r²SCAN gives the recoil ejection of F from the surface of monoclinic HfO2(-111), starting from the bare surface, with 2 F put in place of O at 0.8 per nm² (fluorine at the very top of the slab, attached through 3 F–Hf bonds, recoiling perpendicularly outward, 0 K, 1.31 nm² cell) a mean length of its F-Hf bonds to the surface (before the kick) of 2.54 Å, a Bader charge of the kicked F (before the kick) of -0.76 e and a mean Bader charge of the Hf bonded to it (before the kick) of 2.65 e.

r²SCAN predicts that an O atom (neighbours Ga at 1.89 Å (which has 4 O), Zn at 2.00 Å (4 O), In at 2.10 Å (5 O), Ga at 2.20 Å (3 O); 3.98 Å from the defect) at an O vacancy holding one H (charge 0; as H on metal; the missing O was bonded to 1 In, 1 Ga and 1 Zn; nearest metals In at 2.0 Å, Zn at 2.2 Å, Ga at 2.4 Å, Zn at 3.1 Å and Zn at 3.2 Å) in amorphous InGaZnO_x (In/Ga/Zn molar ratio 1/1/2) (remark: a learned potential made the glass; it may ionize in a larger cell; this form is never the stable one in HSE06) has a net s spin on the atom (in its PAW sphere) of 0.007 electrons and a net p spin on the atom (in its PAW sphere) of 0.031 electrons.

rev-vdW-DF2 predicts that the reaction Ru(C6H6)(chd)* → Ru(cyclo[CCHCHCHCHCH])(chd)* + H* on Al-terminated RuAl(100) precovered with 16.1 H per nm² (1.61 nm² cell, chd: 1,3-cyclohexadiene) (remark: the barrier may be too high, as the path starts above the reactants' lowest state) has a C-H distance in the transition state (breaking bond) of 1.26 Å, a magnitude of the transition state's imaginary frequency (rigid slab) of 325 cm-1, a net Bader charge on the adsorbate in the transition state of -0.92 e and a zero-point correction to the forward barrier of -0.15 eV.

r2SCAN+rVV10 predicts that the reaction GaCH3* → Ga* + CH3* (decomposition of an adsorbed fragment; the group's CH3 moves to a surface Ge atom that is two bonds from its site) bridging the two atoms of one dimer (Ge and Ge) on otherwise clean Ge(001)-2×1 (2.56 nm² cell) (remark: the surface rearranged as it relaxed) has a zero-point correction to the activation barrier (from the start of the path) of -0.04 eV.

LDA on r2SCAN+rVV10 geometries predicts that a vacuum-separated ZrO2 (111) slab containing 5 cation planes and constructed from the non-centrosymmetric orthorhombic structure (space group Pca2_1) (polar axis ∥ c, biaxial strain ε = -1.5%, 1 × (OH⁻ on the +P face, H⁺ on the −P face) added per 44 Å² surface cell) (remark: not checked against measurements; the bare film is only metastable) has an energy change from the bare film (per pair of charges put on the faces, taking up H2O, negative if favorable) of -2.730 eV.

PBEsol on rescaled r2SCAN geometries predicts that a freestanding 0.72 nm (0001) film of TaN (#187) (5 atomic layers, Ta-terminated on both sides, ordered F adlayer of 6.7 atoms/nm² on the top surface) (remark: functionals differ widely on its moments) has a density of states at the Fermi level (per atom of the conductor) of 0.315 states/(eV atom).

DD-RSH-CAM gives interstitial Ti in zinc-blende CdTe (F-43m) (remark: a lower state may be missing; a further charge may be stable; this method missed its lab check) a lowest stable charge of 0.00 e.

ωB97M-V with measured sublimation enthalpies gives the reaction 3 WOF4(g) + 1/2 chd(g) → W(s) + 2 WF6(g) + 3 CO(g) + 2 H2(g) (chd: 1,3-cyclohexadiene) (remark: this method missed its lab check) a reaction enthalpy at 298 K of 3.71 eV.

HSE06 ΔSCF gives a Si atom (bonded to 3 O at 1.63 to 1.65 Å and 1 Si at 2.37 Å; 1.4 Å from the defect's centre; 5.6 Å into the amorphous SiO2 from the interface) at an O vacancy (charge 0; 5.7 Å into the amorphous SiO2 from the interface) in a stack of amorphous SiO2 on amorphous InGaZnO4 (model 2) (remark: atoms' shifts narrowly missed their lab check; one small model of the interface; the frozen core made Si's shifts 12% too large in test molecules) a core-level Si 2p binding-energy shift (relative to the same atom without the defect) of -0.63 eV.

r2SCAN ΔSCF gives an In atom (with a share of the trapped electrons; neighbours O at 2.16, 2.19, 2.26 and 2.38 Å; nearest metal In at 3.12 Å; 3.23 Å from the defect) at interstitial H (charge -1; as a hydroxyl; nearest metals Ga at 2.5 Å, In at 2.6 Å, Zn at 2.6 Å, Zn at 3.0 Å and In at 3.1 Å) in amorphous InGaZnO_x (In/Ga/Zn molar ratio 3/2/1) (remark: not checked against measurements; a learned potential made the glass; it may ionize in a larger cell; metals trap two of the electrons, and in HSE06 such forms are almost never as stable as charge +1; includes a lasting rearrangement of the glass; without the cell's charged background, about 0.2 eV higher per unit of positive charge) a core-level In 3d binding-energy shift (relative to its element's mean in the defect-free film) of -0.44 eV.

r2SCAN with half a core hole predicts that an O atom (neighbours Ga at 1.86 Å (which has 4 O), Zn at 2.15 Å (5 O), In at 2.19 Å (5 O), In at 2.23 Å (6 O); 3.33 Å from the defect) at an O vacancy (charge 0; the missing O was bonded to 2 In and 2 Ga; nearest metals Ga at 1.7 Å, In at 1.9 Å, Ga at 2.6 Å, In at 2.7 Å and Ga at 3.6 Å) in amorphous In-Ga-Zn oxide (In:Ga:Zn = 2:3:1) (remark: such values missed their lab check; a learned potential made the glass) has a shift of the onset of the O K-edge absorption (relative to the same atom without the defect) of 0.11 eV and a shift of the centroid of the O K-edge absorption (relative to the same atom without the defect) of 0.09 eV.

HSE06 ΔSCF on r2SCAN geometries gives an Al-for-Ti substitution neighboring an Y-for-Ti substitution in anatase TiO2 (#141) (charge 0, atom: O with 1 O at 1.50 Å, 1 Al at 1.90 Å, 1 Ti at 2.13 Å and 1 Y at 2.28 Å, 1.9 Å from the defect) (remark: such values missed their lab check) a core-level O 1s binding-energy shift (relative to the perfect crystal) of 2.94 eV.

LAK on r2SCAN geometries gives an O atom (bonded to 1 Ga and 3 Zn; 3.25 Å from the defect) at an O vacancy holding one H (charge +1; as H on metal; the missing O was bonded to 4 Zn; nearest metals Zn at 1.8 Å, Zn at 2.1 Å, Zn at 2.7 Å, Zn at 2.8 Å and Ga at 3.5 Å) in amorphous InGaZnO_x (In/Ga/Zn molar ratio 1/3/6) (remark: such values missed their lab check; a learned potential made the glass) a quadrupole coupling C_Q of ¹⁷O of 1.44 MHz.

binary-encounter-Bethe (BEB) theory on G0W0 levels//ωB97X-D3(BJ) gives gaseous SeO2F (name: fluorodioxoselenium) (remark: not checked against measurements) an electron energy at the peak of the ionization cross section of 98 eV.

HISS predicts that a Hf-for-In substitution neighboring an O vacancy defect in bixbyite In2O3 (In site surrounded by 6 O atoms averaging 2.19 Å away, m_tot(q = +2) = 1 μB, m_tot(q = +1) = 0 μB) (remark: the pair isn't bound at some charges; the host also self-traps holes; such barriers missed their lab check, and real ones can be far lower) has a classical capture barrier from the configuration-coordinate curves (hole capture at charge +1) of 0.95 eV.

RPBE//r2SCAN+rVV10 predicts that the reaction N2H4 → NHNH2* + H* (dissociative adsorption) on clean (110) surface of Cu (1.08 nm² simulation cell) (remark: r2SCAN+rVV10 missed its lab check on barriers) has an activation barrier (from the adsorbed state) of 1.21 eV, a transition-state energy (relative to the separated reactants) of 0.74 eV and a reverse barrier of 0.61 eV.